Simulation summary

rev-vdW-DF2 run on Al(CH3)3* on Mo(321) at an acac precoverage of 1.8 nm⁻², 1.67 nm² cell, acac: acetylacetonate (remark: an adsorbed state may be short-lived; it may split as it lands; the layer has a lower arrangement that the search missed) finished: shortest bond from adsorbate Al to surface Mo = 2.69 Å, shortest bond from adsorbate C to surface Mo = 2.33 Å, longest Al-C bond length within the adsorbate = 2.19 Å